According to LAK on r2SCAN geometries, an In atom (bonded to 6 O; 3.90 Å from the defect) at interstitial H (charge -1; as H on metal; nearest metals In at 1.7 Å, In at 1.9 Å, In at 2.7 Å, In at 2.8 Å and In at 3.4 Å) in amorphous In-Zn mixed oxide with a molar In-to-Zn ratio of 1:1 (remark: such values missed their lab check, which had only other elements; a learned potential made the glass; usually not the lowest form at this charge) has a ¹¹⁵In C_Q of -178 MHz.
At the HSE06 on r2SCAN geometries level, an In atom (with a share of the trapped electrons; neighbours O at 2.11, 2.15, 2.18, 2.35 and 2.38 Å; nearest metal Zn at 2.71 Å; 1.97 Å from the defect) at an O vacancy (charge 0; the missing O was bonded to 3 In and 1 Zn; nearest metals Zn at 1.6 Å, In at 2.0 Å, In at 2.3 Å, In at 2.5 Å and Zn at 3.0 Å) in amorphous InGaZnO₄ (a-InGaZnO₄) (remark: such values missed their lab check, which had only other elements; a learned potential made the glass) shows a ¹¹⁵In C_Q of -151 MHz and an EFG tensor asymmetry of 0.57.
At the HSE06 on r2SCAN geometries level, an In atom (bonded to 6 O at 2.14 to 2.34 Å) in amorphous InGaZnO_x (In/Ga/Zn molar ratio 2/1/1) (pristine structure from quench run 6) (remark: such values missed their lab check, which had only other elements; a learned potential made the glass) shows a ¹¹⁵In C_Q of 182 MHz.
At the HSE06 on r2SCAN geometries level, an In atom (neighbours O at 2.10, 2.11, 2.13, 2.15 and 2.26 Å; nearest metal Ga at 3.10 Å; 2.26 Å from the defect) at an O vacancy (charge +2; the missing O was bonded to 4 In; nearest metals In at 2.3 Å, In at 2.3 Å, In at 2.6 Å, In at 2.6 Å and In at 3.3 Å) in amorphous In-Ga-Zn oxide (In:Ga:Zn = 4:2:3) (remark: such values missed their lab check, which had only other elements; a learned potential made the glass) shows a ¹¹⁵In C_Q of -248 MHz and an EFG tensor asymmetry of 0.23.
According to HSE06 on r2SCAN geometries, an In atom (bonded to 6 O; 3.59 Å from the defect) at interstitial H (charge -1; as H on metal; nearest metals Zn at 1.7 Å, In at 2.0 Å, Zn at 3.0 Å, In at 3.0 Å and Zn at 3.5 Å) in amorphous InGaZnO_x (In/Ga/Zn molar ratio 2/1/3) (remark: such values missed their lab check, which had only other elements; a learned potential made the glass; usually not the lowest form at this charge) has a ¹¹⁵In C_Q of 110 MHz.
According to LAK on r2SCAN geometries, an In atom (bonded to 5 O at 2.14 to 2.21 Å) in amorphous In-Ga-Zn oxide (In:Ga:Zn = 10:1:1) (defect-free, quenched sample 4) (remark: such values missed their lab check, which had only other elements; a learned potential made the glass) has a ¹¹⁵In C_Q of 177 MHz.
According to r²SCAN, an In atom (bonded to 5 O at 2.06 to 2.24 Å) in amorphous In₂O₃ (a-In₂O₃) (pristine structure from quench run 2) (remark: such values missed their lab check, which had only other elements; a learned potential made the glass) has a ¹¹⁵In C_Q of 181 MHz and an EFG tensor asymmetry of 0.28.
According to r²SCAN, an In atom (bonded to 6 O at 2.07 to 2.31 Å) in amorphous InGaZnO_x (In/Ga/Zn molar ratio 5/1/3) (pristine structure from quench run 1) (remark: such values missed their lab check, which had only other elements; a learned potential made the glass) has a ¹¹⁵In C_Q of 217 MHz and an EFG tensor asymmetry of 0.32.
According to LAK on r2SCAN geometries, an In atom (bonded to 5 O; 3.37 Å from the defect) at an O vacancy holding one H (charge -1; as H on metal; the missing O was bonded to 2 In and 1 Zn; nearest metals Ga at 1.1 Å, Zn at 1.8 Å, Zn at 2.0 Å, In at 3.3 Å and Zn at 3.4 Å) in amorphous In-Ga-Zn oxide (In:Ga:Zn = 3:1:1) (remark: such values missed their lab check, which had only other elements; a learned potential made the glass; it may ionize in a larger cell; metals trap two of the electrons, and in HSE06 such forms are almost never as stable as charge +1) has a ¹¹⁵In C_Q of 218 MHz.
According to r²SCAN, an In atom (bonded to 6 O; 3.32 Å from the defect) at interstitial H (charge +1; as a hydroxyl; nearest metals Ga at 2.4 Å, In at 2.5 Å, Ga at 2.5 Å, In at 2.6 Å and In at 3.3 Å) in amorphous In-Ga mixed oxide with a molar In-to-Ga ratio of 3:1 (remark: such values missed their lab check, which had only other elements; a learned potential made the glass; the sign means little, as η is near 1) has a ¹¹⁵In C_Q of 141 MHz and an EFG tensor asymmetry of 0.98.
According to LAK on r2SCAN geometries, an In atom (bonded to 4 O; 3.82 Å from the defect) at an O vacancy (charge 0; the missing O was bonded to 2 In and 1 Ga; nearest metals Ga at 1.5 Å, In at 1.8 Å, Zn at 3.2 Å, In at 3.3 Å and Zn at 3.4 Å) in amorphous InGaZnO_x (In/Ga/Zn molar ratio 5/1/6) (remark: such values missed their lab check, which had only other elements; a learned potential made the glass; includes a lasting rearrangement of the glass) has a ¹¹⁵In C_Q of -212 MHz.
According to r²SCAN, an In atom (bonded to 5 O; to 6 O without the defect; 3.80 Å from the defect) at interstitial H (charge -1; as a hydroxyl; nearest metals Ga at 2.5 Å, Zn at 2.8 Å, In at 2.9 Å, Ga at 3.0 Å and Zn at 3.3 Å) in amorphous InGaZnO_x (In/Ga/Zn molar ratio 1/1/2) (remark: such values missed their lab check, which had only other elements; a learned potential made the glass; metals trap two of the electrons, and in HSE06 such forms are almost never as stable as charge +1; includes a lasting rearrangement of the glass) has a ¹¹⁵In C_Q of -243 MHz and an EFG tensor asymmetry of 0.43.